crystal	case	functional	remark	contact hyperfine coupling to the Zn-67 nucleus [MHz]	zinc-67 principal hyperfine parameter A of smallest magnitude [MHz]	⁶⁷Zn hyperfine principal value (intermediate in magnitude) [MHz]	⁶⁷Zn hyperfine coupling Azz (largest-magnitude principal value) [MHz]
amorphous oxide of Ga and Zn in the atomic ratio 1:5	Zn atom (neighbours O at 1.92, 1.95, 1.95 and 2.05 Å; nearest metal Ga at 3.06 Å; 5.05 Å from the defect) at an O vacancy holding one H (charge 0; as H on metal; the missing O was bonded to 4 Zn; nearest metals Zn at 2.0 Å, Zn at 2.0 Å, Zn at 2.1 Å, Zn at 2.3 Å and Zn at 3.5 Å)	r²SCAN	not checked against measurements; a learned potential made the glass; it may ionize in a larger cell; the isotropic part lacks core polarization; this form is never the stable one in HSE06	16.0	15.0	15.5	17.4